First-principles data

| Crystal | Symmetry | Method | Remark | Result |
|---|---|---|---|---|
| Sr2Pd3P3 | Immm | r2SCAN | - | real part ε_1 of the complex permittivity for 633 nm light 1.3; ε″(633 nm) 9.9 |
| Sr3Zn4Ga2 | C2/m | r2SCAN | - | C11 78.6 GPa; C12 23.4 GPa; C13 19.6 GPa; C22 95.2 GPa; C23 28.4 GPa; C33 72.8 GPa |
| Sr2CoGaO5 | Cmc2_1, no. 36 | r²SCAN+U | - | C11 220 GPa; C12 81.7 GPa; C13 61.9 GPa; C22 135 GPa; C23 85.1 GPa; C33 153 GPa |
| Y2RuPt | P4/mmm | r2SCAN | - | average Bader volume of Y 14.3 Å^3; average Bader volume of Ru 25.4 Å^3; average Bader volume of Pt 27.1 Å^3 |
| Sc3ZrIr4 | R-3m, no. 166 | r2SCAN | - | dip position in the reflection spectrum 430 nm; R at the reflectance dip 33 % |
| ordered Rb0.5K0.5OsO4 | I-4m2, no. 119 | HSE06 | - | computed bandgap 1.57 eV |
| La4MgFe | Immm, no. 71 | r2SCAN | - | Fermi-level DOS projected onto La 5d orbitals (per eV per La atom) 1.05; Fermi-level DOS projected onto La 4f orbitals (per eV per La atom) 0.10; Fermi-level DOS projected onto Fe 3d orbitals (per eV per Fe atom) 0.66 |
| BaCu2Ga3 | Cmcm, no. 63 | r2SCAN | - | color coordinate L* 81; CIELAB a* 0.00; CIE 1976 b* coordinate 1; chroma C* 1 |
| Cs4LiPu3O12 | I4/m | r²SCAN+U | - | cell volume per atom 17.1 Å³/atom |
| CsBiBeTe3 | P2_1/m, no. 11 | r²SCAN+rVV10 | - | cell volume per atom 36.9 Å³/atom |
| La2In3Si2 | C2/m, no. 12 | r2SCAN | - | formation enthalpy -0.58 eV atom⁻¹ |
| IBrCl2 | P-1 | r²SCAN+rVV10 shifted to the HSE06 gap | - | refractive index for 589 nm light polarised at an angle of 51° to the a-axis 1.71; refractive index at 589 nm in a direction 41° from the b axis 2.71; n at 589 nm along the indicatrix axis 37° from the crystallographic c axis 2.86 |
| PbFe3(CO3)4 | C2, no. 5 | r²SCAN+U | - | number of electrons in occupied 2p states per C atom 1.4; centre of gravity of the occupied C 2p states with respect to the top of the valence band -7.79 eV; number of electrons in occupied 2p states per O atom 4.8; centre of gravity of the occupied O 2p states with respect to the top of the valence band -4.98 eV |
| Mg8V5O16 | P1, no. 1 | r²SCAN+U | - | number of electrons in occupied 3d states per V atom 3.1; centre of gravity of the occupied V 3d states with respect to the top of the valence band -2.68 eV; number of electrons in occupied 2p states per O atom 5.3; centre of gravity of the occupied O 2p states with respect to the top of the valence band -4.09 eV |
| BaAt2 | P-62m | r²SCAN+rVV10 | - | Bader partial charge averaged over Ba sites 1.47 e; Bader partial charge averaged over At sites -0.74 e |
| FeAgZn2 | P4/mmm, no. 123 | r2SCAN | - | 400–700 nm absorption cross section per volume of a sphere in water in the small-particle limit 19 μm²/μm³; 700–1350 nm absorption cross section per volume of a sphere in water in the small-particle limit 5.1 μm²/μm³ |
| Tb2Ni3B6 | Cmmm, no. 65 | r2SCAN | - | rigidity modulus 147 GPa; tensile modulus 353 GPa; ν 0.20; theoretical density 8.01 g/cm^3; incompressibility K 197 GPa; A_U 0.07 |
| MnTiVSe2S2 | Cm | r2SCAN | - | Bader partial charge averaged over Mn sites 1.20 e; Bader partial charge averaged over Ti sites 1.73 e; Bader partial charge averaged over V sites 1.36 e; Bader partial charge averaged over Se sites -1.04 e; Bader partial charge averaged over S sites -1.11 e |
| Mg4Zn3Sn | P4/mmm, no. 123 | r2SCAN | - | Fermi-level DOS projected onto Zn 3d orbitals (per eV per Zn atom) 0.006; Fermi-level DOS projected onto Sn 5s orbitals (per eV per Sn atom) 0.049; Fermi-level DOS projected onto Sn 5p orbitals (per eV per Sn atom) 0.42 |
| Ca2PdAl3 | P6_3/mmc, no. 194 | r2SCAN | - | dip position in the reflection spectrum 580 nm; R at the reflectance dip 54 % |
| DyRhGe | Pnma, no. 62 | r2SCAN | - | cell volume per atom 18.6 Å³/atom |
| Li4CrVTe2O12 | P1, no. 1 | r2SCAN | - | magnetization M 0.15 μB per atom |
| Rb2GeO2S | P-1, no. 2 | r2SCAN | - | Bader partial charge averaged over Rb sites 0.85 e; Bader partial charge averaged over Ge sites 2.07 e; Bader partial charge averaged over O sites -1.33 e; Bader partial charge averaged over S sites -1.11 e |
| C8H12O5 | P-1 | r²SCAN+rVV10 | - | effective mass of holes in a direction inclined at 2° to [110] 4.2 mₑ; effective mass of holes in a direction inclined at 5° to [1−10] 40 mₑ |
| PdSnTe3 | C2/m, no. 12 | HSE06 | - | computed minimum vertical gap between the valence and conduction bands 0.91 eV; computed energy gap including spin-orbit interaction 0.52 eV; computed lowest direct bandgap including spin-orbit interaction 0.82 eV |
| SrCa2Ag2Al7 | R-3m, no. 166 | r2SCAN | - | bulk modulus B 68 GPa |
| Sc4GaAsSe2 | P2/m, no. 10 | r2SCAN | metallic, and in good metals electrons carry most of the heat | Pugh ratio (K/G) 1.62; longitudinal sound velocity v_L 5.51 km/s; transverse speed of sound 3.21 km/s; average sound velocity 3.56 km/s; Debye temperature T_D 386 K; κ_L,min 0.88 W/(m K) |
| Pr2Cu2O2TeSe | P4mm, no. 99 | HSE06 | 4f levels left out | computed bandgap 2.18 eV |
| La2Rh6SnB | R-3m, no. 166 | r2SCAN | - | number of electrons in occupied 5d states per La atom 2.0; La 5d-band center vs. E_F (occupied states) -2.45 eV; number of electrons in occupied 4f states per La atom 0.2; La 4f-band center vs. E_F (occupied states) -1.61 eV; number of electrons in occupied 4d states per Rh atom 8.3; Rh 4d-band center vs. E_F (occupied states) -2.21 eV |
| Mn3Fe2Ge3 | P6_3/mcm, no. 193 | r2SCAN | - | magnetic moment at the Mn site 3.45 μ_B; magnetic moment at the Fe site 2.38 μ_B; magnetic moment at the Ge site -0.14 μ_B |
| MgAuGa | F-43m | r2SCAN | - | 400–700 nm absorption cross section per volume of a sphere in water in the small-particle limit 37 μm²/μm³; 700–1350 nm absorption cross section per volume of a sphere in water in the small-particle limit 2.1 μm²/μm³ |
| Cu2Al | I4/mmm, no. 139 | r2SCAN | - | imaginary part of the interband dielectric function at 3 eV 16; imaginary part of the interband dielectric function at 5 eV 5.8 |